Calculations on a Zn atom (neighbours O at 1.96, 1.99 and 2.10 Å; H at 1.57 Å; nearest metal Zn at 2.59 Å; 1.57 Å from the defect) at interstitial H (charge -1; as H on metal; nearest metals Zn at 1.6 Å, Zn at 2.0 Å, Zn at 3.2 Å, Ga at 3.2 Å and Zn at 3.5 Å) in non-crystalline Ga-Zn oxide of metal composition Ga:Zn = 1:1 with LAK ΔSCF on r2SCAN geometries (remark: not checked against measurements; a learned potential made the glass; usually not the lowest form at this charge; without the cell's charged background, about 0.2 eV higher per unit of positive charge) yield a Zn 2p core-level binding energy shift relative to the Zn average in the defect-free film of -0.13 eV. Calculations on a Zn atom (neighbours O at 1.87, 1.98, 2.00 and 2.47 Å; nearest metal Zn at 2.87 Å; 3.32 Å from the defect) at an O vacancy (charge +2; the missing O was bonded to 3 Ga; nearest metals Ga at 2.3 Å, Ga at 2.3 Å, Ga at 2.9 Å, Ga at 3.0 Å and Zn at 3.3 Å) in non-crystalline Ga-Zn oxide of metal composition Ga:Zn = 5:1 with r2SCAN ΔSCF (remark: not checked against measurements; a learned potential made the glass; includes a lasting rearrangement of the glass; without the cell's charged background, about 0.2 eV higher per unit of positive charge) yield a Zn 2p core-level binding energy shift relative to the Zn average in the defect-free film of 0.53 eV. Calculations on a Zn atom (neighbours O at 1.97, 1.97 and 1.97 Å; H at 1.73 Å; nearest metal In at 3.00 Å; 1.73 Å from the defect) at an O vacancy with two H 4.3 Å away (charge 0; as two H on metals; the missing O was bonded to 4 In; the metals nearest to the vacant site are In at 2.2 Å, In at 2.7 Å, In at 2.7 Å, In at 2.9 Å and Zn at 3.0 Å) in non-crystalline In-Zn oxide of metal composition In:Zn = 1:2 with HSE06 ΔSCF on r2SCAN geometries (remark: not checked against measurements; a learned potential made the glass; includes a lasting rearrangement of the glass) yield a Zn 2p core-level binding energy shift relative to the Zn average in the defect-free film of 0.16 eV. With HSE06 ΔSCF on r2SCAN geometries, we obtain for a Zn atom (neighbours O at 1.98, 1.99, 2.01 and 2.01 Å; nearest metal Ga at 3.29 Å; 2.78 Å from the defect) at interstitial H (charge +1; as a hydroxyl; nearest metals Ga at 2.5 Å, In at 2.7 Å, Zn at 2.8 Å, Ga at 3.1 Å and In at 3.1 Å) in amorphous oxide with a metal composition of In:Ga:Zn = 3:2:1 (remark: not checked against measurements; a learned potential made the glass; includes a lasting rearrangement of the glass; without the cell's charged background, about 0.2 eV higher per unit of positive charge) a Zn 2p core-level binding energy shift relative to the Zn average in the defect-free film of 0.32 eV. With LAK ΔSCF on r2SCAN geometries, we obtain for a Zn atom (neighbours O at 1.88, 1.89, 2.06 and 2.49 Å; nearest metal Ga at 2.92 Å; 2.95 Å from the defect) at interstitial H (charge +1; as a hydroxyl; nearest metals Ga at 2.3 Å, Ga at 2.6 Å, In at 2.7 Å, Zn at 3.0 Å and Ga at 3.2 Å) in amorphous oxide with a metal composition of In:Ga:Zn = 1:4:1 (remark: not checked against measurements; a learned potential made the glass; without the cell's charged background, about 0.2 eV higher per unit of positive charge) a Zn 2p core-level binding energy shift relative to the Zn average in the defect-free film of 1.01 eV. Calculations on a Zn atom (neighbours O at 1.92, 1.94 and 1.95 Å; H at 1.71 Å; nearest metal Zn at 2.92 Å; 1.71 Å from the defect) at interstitial H (charge -1; as H on metal; nearest metals Zn at 1.7 Å, Zn at 1.7 Å, Zn at 1.7 Å, Zn at 3.3 Å and Zn at 3.4 Å) in non-crystalline In-Zn oxide of metal composition In:Zn = 1:5 with r2SCAN ΔSCF (remark: not checked against measurements; a learned potential made the glass; usually not the lowest form at this charge; without the cell's charged background, about 0.2 eV higher per unit of positive charge) yield a Zn 2p core-level binding energy shift relative to the Zn average in the defect-free film of -0.29 eV. With r2SCAN ΔSCF, we obtain for a Zn atom (neighbours O at 1.95, 1.97 and 2.04 Å; H at 1.61 Å; nearest metal Zn at 2.80 Å; 1.61 Å from the defect) at an O vacancy holding two H (charge 0; as two H on metals; the missing O was bonded to 1 In and 2 Zn; nearest metals Zn at 1.9 Å, In at 2.1 Å, Zn at 2.1 Å, Zn at 2.8 Å and Zn at 3.0 Å) in amorphous In-Ga-Zn oxide (In:Ga:Zn = 5:1:6) (remark: not checked against measurements; a learned potential made the glass; includes a lasting rearrangement of the glass) a Zn 2p core-level binding energy shift relative to the Zn average in the defect-free film of 0.16 eV. With PBEsol ΔSCF on HSE06 geometries, we obtain for a Zn atom (bonded to 4 O at 1.92 to 2.02 Å; 4.3 Å from the defect's centre; 5.1 Å into the amorphous InGaZn4O7 from the interface) at N on O's site with added H (charge +3; spin moment 1 μB; 5.8 Å into the amorphous InGaZn4O7 from the interface) in a stack of amorphous Al2O3 on amorphous InGaZn4O7 (remark: atoms' shifts narrowly missed their lab check; one small model of the interface; the mean of any spin-split line; includes a wider rearrangement of the stack; atoms move off their sites) a change in the same atom's Zn 2p binding energy on introducing the defect of 0.78 eV. With r2SCAN ΔSCF, we obtain for a Zn atom (with a share of the trapped electrons; neighbours O at 1.95, 1.98 and 2.06 Å; nearest metal In at 2.75 Å; 2.77 Å from the defect) at interstitial H (charge -1; as a hydroxyl; nearest metals Zn at 2.4 Å, Zn at 2.5 Å, Zn at 2.8 Å, Zn at 2.8 Å and Zn at 2.8 Å) in non-crystalline In-Zn oxide of metal composition In:Zn = 1:1 (remark: not checked against measurements; a learned potential made the glass; it may ionize in a larger cell; metals trap two of the electrons, and in HSE06 such forms are almost never as stable as charge +1; without the cell's charged background, about 0.2 eV higher per unit of positive charge) a Zn 2p core-level binding energy shift relative to the Zn average in the defect-free film of -0.12 eV. With LAK ΔSCF on r2SCAN geometries, we obtain for a Zn atom (neighbours O at 1.95, 1.99, 2.01 and 2.02 Å; nearest metal Zn at 2.94 Å; 2.43 Å from the defect) at interstitial H (charge +1; as a hydroxyl; nearest metals Ga at 2.4 Å, Zn at 2.4 Å, Ga at 2.6 Å, Ga at 3.1 Å and Ga at 3.3 Å) in non-crystalline Ga-Zn oxide of metal composition Ga:Zn = 2:1 (remark: not checked against measurements; a learned potential made the glass; without the cell's charged background, about 0.2 eV higher per unit of positive charge) a Zn 2p core-level binding energy shift relative to the Zn average in the defect-free film of 0.84 eV. Calculations on a metal with a share of the trapped electrons at interstitial H (charge -1; with two electrons trapped on metals) in amorphous oxide with a metal composition of In:Ga:Zn = 2:1:3 with HSE06 ΔSCF on r2SCAN geometries (remark: not checked against measurements; a learned potential made the glass; without the cell's charged background, about 0.2 eV higher per unit of positive charge; most sites may ionize in a larger cell; some sites include a lasting rearrangement of the glass; most sites are probably less stable than at charge +1) yield a Zn 2p BE shift vs. the defect-free film's Zn mean (average of 12 Zn sites) of -0.20 eV, a Zn 2p BE shift vs. the defect-free film's Zn mean (lowest of 12 Zn sites) of -0.50 eV and a ΔBE(Zn 2p) relative to the Zn mean in the defect-free film (max of 12 Zn sites) of 0.31 eV. Calculations on a Zn atom (with a share of the trapped electrons; neighbours O at 1.91, 1.98 and 2.33 Å; nearest metal Ga at 2.50 Å; 1.72 Å from the defect) at an O vacancy (charge 0; the missing O was bonded to 1 In, 1 Ga and 2 Zn; nearest metals Ga at 1.5 Å, Zn at 1.7 Å, Zn at 2.1 Å, In at 2.4 Å and Zn at 3.4 Å) in amorphous In-Ga-Zn oxide (In:Ga:Zn = 4:2:3) with LAK ΔSCF on r2SCAN geometries (remark: not checked against measurements; a learned potential made the glass) yield a Zn 2p core-level binding energy shift relative to the Zn average in the defect-free film of 0.36 eV.